First-principles data

Compound; System; Method; Result
gaseous Te(iPr)2⁺; doublet, cation of: diisopropyltellurium; ωB97X-D3(BJ); "Hirshfeld atomic charge of Te 0.60 e; Hirshfeld charge on each isopropyl ligand 0.20 e; Hirshfeld spin density on Te 0.89; Hirshfeld spin population on each isopropyl ligand 0.05"
gaseous TeF⁺; triplet, cation of: tellurium monofluoride; ωB97X-D3(BJ); "Hirshfeld atomic charge of Te 1.07 e; Hirshfeld atomic charge of F -0.07 e; Hirshfeld spin density on Te 1.84; Hirshfeld spin density on F 0.16"
gaseous TeHCl⁺; doublet, cation of: chlorohydridotellurium; ωB97X-D3(BJ); "Hirshfeld atomic charge of Te 0.80 e; Hirshfeld atomic charge of H 0.09 e; Hirshfeld atomic charge of Cl 0.11 e; Hirshfeld spin density on Te 0.83; Hirshfeld spin density on H 0.01; Hirshfeld spin density on Cl 0.16"
gaseous Te(OH)2; name: dihydroxotellurium; ωB97X-D3(BJ); "Hirshfeld atomic charge of Te 0.30 e; Hirshfeld partial charge of each hydroxide ligand -0.15 e"